wurtzite AlN with Ca on 8.33% of the cation sites and Hf on 8.33% of the cation sites, (0001) film at -3% biaxial strain, one quasi-random Al40Ca4Hf4N48 cell by r2SCAN+rVV10 -> average Born effective charge of N perpendicular to the c axis -2.62 e, average Born effective charge of N along the c axis -2.77 e
reaction MoH2Cp2* + H* → MoHCp2* + H2* on Si-terminated tetragonal MoSi2(112) by r2SCAN+rVV10//rev-vdW-DF2 (remark: the same calculation in rev-vdW-DF2 missed its lab check) -> barrier height from the separately adsorbed reactants 1.11 eV
gas-phase dissociative electron attachment e⁻ + norbornadiene → C7H7 (SMILES C1=CC2C=C[C]1C2) + H⁻, parent molecule: bicyclo[2.2.1]hepta-2,5-diene by B2GP-PLYP-D3(BJ)//ωB97X-D3(BJ) (remark: not checked against measurements) -> 0 K thermochemical threshold energy 4.07 eV
amorphous InGaZnO4, In atom (neighbours O at 2.11, 2.12, 2.13 and 2.27 Å; nearest metal Zn at 3.04 Å; 2.05 Å from the defect) with the most spin in its sphere at an O vacancy (charge +1; the missing O was bonded to 1 In and 3 Zn; nearest metals Zn at 2.0 Å, In at 2.1 Å, Zn at 2.2 Å, Zn at 2.5 Å and Zn at 3.4 Å) by r²SCAN (remark: not checked against measurements; a learned potential made the glass; it may ionize in a larger cell; this method's Ga and In couplings were 30 to 70% too small in two measured radicals; the isotropic part lacks core polarization; this form is never the stable one in HSE06) -> isotropic hyperfine interaction with the indium-115 nucleus 2789 MHz, ¹¹⁵In hyperfine coupling tensor principal component (smallest in magnitude) 2733 MHz, second-strongest principal hyperfine coupling to the indium-115 nucleus 2737 MHz, principal hyperfine parameter Aii of ¹¹⁵In (largest in magnitude) 2898 MHz
monoclinic ZrO2 (P21/c), interstitial N, charge +2, C1 symmetry, local vibrational mode: the 2nd highest of 2, an asymmetric O-N-O stretch by PBEsol at r2SCAN's lattice (remark: its lab check passed, but had no case like this) -> harmonic wavenumber ν̃ 933 cm^-1
gaseous ScCl2(SH), name: dichloro(sulfanyl)scandium by ωB97M-V//ωB97X-D3(BJ) -> Sc 3d character of the excess-electron orbital in the relaxed anion 59 %, Sc 4s character of the excess-electron orbital in the relaxed anion 24 %, proportion of the additional electron's orbital in the relaxed negative ion not described by the free atoms' occupied shells 17 %, RMS radius of the excess-electron orbital in the relaxed anion 1.6 angstrom
one tungsten atom on an unsupported 1H-NbS2 monolayer with a pair of sulfur vacancies stacked directly above one another in the two faces, at the site where it adsorbs by rev-vdW-DF2 (remark: the same calculation in r2SCAN+rVV10 missed its lab check) -> d⊥ from the sheet mid-plane 1.46 angstrom
bare α-quartz SiO2(0001), closed by siloxane bridges, surface Si atom (bonded to 4 O; 0.6 Å below the surface's top heavy atom; one of 14 alike) by r2SCAN+rVV10 -> minimum Si–O bond length 1.60 angstrom, maximum Si–O bond length 1.62 angstrom
reaction TaF2(NH2)(g) → TaF(NH2)(g) + F(g) by ωB97M-V//ωB97X-D3(BJ) (remark: not checked against measurements; a ground state's spin is unsure) -> bond cleavage energy at 0 K 6.52 eV
H loss from Ta(NH3)I3* to give Ta(NH2)I3* and H* on the N-terminated (10-11) facet of epsilon-TaN by rev-vdW-DF2 (remark: this method puts whole depositions too far uphill) -> surface reaction energy ΔE, each adsorbate in its own cell -1.21 eV
an interstitial H2 molecule in amorphous In-Ga-Zn oxide (In:Ga:Zn = 5:1:6), Fermi level at the conduction band minimum, against H2 gas by HSE06 (relaxed in HSE06) (remark: a learned potential made the glass; not checked against measurements) -> standard deviation in the energy of formation of non-dissociated H2 across sites adjoining voids (net charge 0) 0.13 eV
product complex for the gas-phase ligand-exchange reaction TiF4 + SiH(CH3)3 → TiHF3 + SiF(CH3)3, calculated as a singlet by PW6B95-D3(BJ)//ωB97X-D3(BJ) (remark: not checked against measurements) -> H(298 K) − ΣH(free reactants, 298 K) 4.4 kJ/mol
intermediate in the aqueous cleavage of the Si-Si bond of SiF2-Si on an edge of a ten-atom cage cut from silicon and capped with H, as on a (100) face (a cluster model of silicon) by HF, 3 further explicit waters, etchant at 1 mol/L, associative path; at this point: adduct by B3LYP-D4/C-PCM -> r(Si–Si_leaving) 2.356 angstrom
a shorted capacitor of tetragonal (P4mm) BaTiO3 (001) between SrO-ended SrRuO3(001) electrodes, 25 cation planes thick, ending in TiO2, cubic perovskite SrRuO3 strained to fit the film, abrupt single-domain model, planes counted from the interface that the polarization points away from by r2SCAN+rVV10 (remark: not checked against measurements) -> mean net Bader charge on the cations of cation layer 25 2.28 e
Ga0.75Sc0.25N, layered hexagonal, buckling suppressed by constraint, B dopant on 8.33% of cation sites, fully relaxed, single Ga32Sc12B4N48 SQS by r2SCAN+rVV10 -> effective coordination number of nitrogen 3.1, mean bond distance of N to its bonded neighbours 1.872 angstrom
removal of one neutral NCO fragment from the free SiCl(NCO)⁻ ion to leave SiCl⁻ by ωB97M-V//ωB97X-D3(BJ) (remark: not checked against measurements) -> 0 K dissociation energy 4.77 eV
gas-phase reaction Ru(EtCp)(dmpd) + C6H5OH → Ru(OC6H5)(dmpd) + EtCpH, second reactant: a molecular model of a phenolic hydroxyl; surface modeled: an oxidised carbon mask, or a resist; EtCpH: 1-ethylcyclopentadiene, dmpd: 2,4-dimethylpentadienyl by PW6B95-D3(BJ)//ωB97X-D3(BJ) (remark: not checked against measurements; the saddle lies below the separated products) -> activation enthalpy at 298 K relative to the separated reactants on the singlet surface 148.3 kJ/mol
gas-phase ion-pair formation e⁻ + Mg(tBu)Cl → Mg(tBu)⁺ + Cl⁻ + e⁻ by ωB97M-V//ωB97X-D3(BJ) (remark: not checked against measurements) -> 0 K thermochemical threshold energy 7.45 eV
amorphous In-Ga-Zn oxide (In:Ga:Zn = 4:1:1), O atom (neighbours Zn at 2.00 Å (which has 4 O), In at 2.11 Å (5 O), In at 2.36 Å (5 O), In at 2.41 Å (5 O)), defect-free, quenched sample 3, 1 eV broadening, energy scale calibrated to ZnO's measured peak by LAK with a full core hole on r2SCAN geometries (remark: not checked against measurements; a learned potential made the glass) -> cross section at the 1st of 2 maxima in the O K-edge NEXAFS spectrum 1.26 Mb, maximum cross-section σ_max of O K-edge absorption peak 2 of 2 0.71 Mb
the reactant complex of the gas-phase ligand exchange ReF6 + Al(CH3)3 → Re(CH3)F5 + Al(CH3)2F, doublet by ωB97X-D3(BJ) -> Re–F separation for the bond that undergoes scission in the reaction 1.88 angstrom, Re-F MBO (bond broken on reaction) 0.83, Al–C separation for the bond that undergoes scission in the reaction 1.96 angstrom, Al-C MBO (bond broken on reaction) 1.04, r_Re–C (bond formed during the reaction) 4.01 angstrom, rhenium-carbon bond order from Mayer analysis for the bond that the reaction forms 0.00
Re on W's site beside O on Se's site in free-standing monolayer 2H-WSe2 by HSE06 (remark: a charge is only barely stable; such values missed their lab check) -> acceptor ionization energy (0/1-) 1.98 eV, E_CBM - E(0/1-) 0.10 eV, position of the 0/-1 defect transition level relative to E_vac -3.50 eV
AlN (P63mc), ordered alloy with C on 1 of 8 N sites, wurtzite structure, neutral Al8N7C cell of symmetry Cm, in tension along [0001], other stresses relaxed by r²SCAN (remark: the cell distorts with no load, and only one orientation of that was followed) -> μ_tot (per 16-atom cell, 0% tensile strain) 1 Bohr magnetons, μ_tot (per 16-atom cell, 1% tensile strain) 1 Bohr magnetons, μ_tot (per 16-atom cell, 2.5% tensile strain) 1 Bohr magnetons, μ_tot (per 16-atom cell, 3.1% tensile strain) 1 Bohr magnetons
amorphous SiOCN with 11% H (modelled as Si40O40N18C10H14), reaction Si-N + HF → Si-F + H-N of one molecule with one Si-N bond, at one 1.72 Å bond picked as typical, with the attacked Si bonded to 2 O and 2 N, and the leaving N to 3 Si at angles of 122° and 127° to the bond by PBE0-D3(BJ) on r2SCAN+rVV10 geometries (remark: the glass is a bond-switching model; the attacked bond doesn't fully break) -> theoretical electronic gap of the cell at k = 0 in the transition state (TS) 5.89 eV, theoretical zone-center band gap of the reacted supercell 5.82 eV
the aqueous cleavage of the Si-Si bond of SiH(GeH3)(SiH3)-SiH3 (a cluster model of SiGe) by OH⁻, 3 further explicit waters, etchant at 1 mol/L, associative path by LC-ωPBE-D3(BJ)/SMD//B3LYP-D4 (remark: this method missed its lab check; the change with temperature is unreliable) -> log10 of the pseudo-first-order Eyring rate constant per bond in s⁻¹ at 80 °C and 1 mol/L etchant -0.5